gas-phase dissociation Mo(NCMe)2 → Mo(NCMe) + MeCN, NCMe: acetonitrile by PBE0-D3(BJ)//ωB97X-D3(BJ) (remark: not checked against measurements) → bond dissociation energy at 0 K 1.84 eV
gas-phase dissociation Cu(nacnac)(OH2) → Cu(nacnac) + H2O, nacnac: N,N'-dimethyl-2,4-pentanediiminato by B2GP-PLYP-D3(BJ)//ωB97X-D3(BJ) (remark: not checked against measurements) → bond dissociation energy at 0 K 0.27 eV
gas-phase dissociation NbF5(OMe2) → NbF5 + Me2O by ωB97M-V//ωB97X-D3(BJ) (remark: not checked against measurements) → bond dissociation energy at 0 K 1.02 eV
cleavage of the Mn(CF$_{3}$)(CO)$_{3}$–CO bond in gas-phase Mn(CF$_{3}$)(CO)$_{4}$ by PBE0-D3(BJ)//ωB97X-D3(BJ) (remark: not checked against measurements) → bond dissociation energy at 0 K 1.54 eV
gas-phase reaction Co(CO)(NO)(C5H5N) → Co(CO)(NO) + C5H5N, py: pyridine by ωB97M-V//ωB97X-D3(BJ) (remark: not checked against measurements; spin-contaminated) → bond dissociation energy at 0 K 1.27 eV
gas-phase dissociation SePhCl → SePh + Cl by CCSD(T)//ωB97X-D3(BJ) (remark: not checked against measurements) → bond dissociation energy at 0 K 2.47 eV
gas-phase dissociation TeH(NHtBu) → Te(NHtBu) + H by r2SCAN-D4//ωB97X-D3(BJ) (remark: not checked against measurements) → bond dissociation energy at 0 K 2.45 eV